Formula	Space group	Method	Remark	Magnetization M [Bohr magnetons per atom]
CdZnGe2As4	I-4	r²SCAN	-	0.00
ZrV2H4	I41/a	r²SCAN	the magnetic order is undecided	0.00
Cs-Tl compound CsTl7	R-3m	r²SCAN	-	0.00
BaMgSbH	P3m1	r²SCAN	-	0.00
SrGeI4	P21/m	r2SCAN+rVV10	-	0.00
TlSbP2S6	P21	r2SCAN+rVV10	-	0.00
aluminum chloride AlCl3	C2/m	rev-vdW-DF2	-	0.00
lithium magnesium gallium arsenide LiMgGaAs2	Fdd2	r2SCAN+rVV10	-	0.00
RbSn2(PO4)3	R-3c	r²SCAN	-	0.00
Sr-Cd compound SrCd3	P63/mmc	r²SCAN	-	0.00
CsLa3O5	R3m	r²SCAN	-	0.00
yttrium thorium carbide YTh7C	R3m	r²SCAN	-	0.00
scandium zirconium technetium germanide ScZr2TcGe2	Immm	r²SCAN	-	0.00
Si5B2O13	C2	r2SCAN+rVV10	-	0.00
cesium mercury chloride Cs2HgCl4	P21/c	r2SCAN+rVV10	-	0.00
NaPF6	R-3	r²SCAN	-	0.00
PbBI5	I-4	r2SCAN+rVV10	-	0.00
radium barium germanide Ra3Ba2Ge3	I-42m	r²SCAN	-	0.00
Li-Ta-Pd compound LiTaPd2	I4/mmm	PBEsol	-	0.00
thallium zirconium sulfide TlZrS2	R-3m	r²SCAN	-	0.00
MgScAl3SiN6	P21	r²SCAN	-	0.00
Mg5TaO3N3	P1	r²SCAN	-	0.00
rubidium tantalum oxide RbTaO3	Amm2	r²SCAN	-	0.00
Tm-Mg-Pb compound TmMgPb	I4/mmm	r²SCAN	4f moments left out	0.00
thallium molybdenum telluride TlMo3Te3	P63/m	r2SCAN+rVV10	-	0.00
Th-Os compound ThOs2	Fd-3m	r²SCAN	-	0.00
Li-Sr-Pt compound LiSr2Pt2	Immm	PBEsol	-	0.00
CsScS2	P63/mmc	r2SCAN+rVV10	-	0.00
Na5As2H	I41md	r²SCAN	-	0.00
Cs2SbBr4	I4/mmm	r2SCAN+rVV10	-	0.00
YCr2Si2C	P4/mmm	r²SCAN	-	0.00
V2CS	P63/mmc	r²SCAN	the magnetic order is undecided	0.00